Calculated properties

InGaAs (In fraction 0.3125)/In$_{0.25}$Al$_{0.1875}$Ga$_{0.5625}$As, pseudomorphic on In$_{0.25}$Al$_{0.75}$As(001)
functional: HSE06 with spin–orbit coupling
conduction band discontinuity ΔE$_c$ (positive if higher in In$_{0.25}$Al$_{0.1875}$Ga$_{0.5625}$As): 0.264 eV
valence band discontinuity ΔE$_v$ (positive if higher in In$_{0.3125}$Ga$_{0.6875}$As): 0.108 eV
computed band gap E$_g$ of In$_{0.3125}$Ga$_{0.6875}$As: 0.801 eV
computed band gap E$_g$ of In$_{0.25}$Al$_{0.1875}$Ga$_{0.5625}$As: 1.17 eV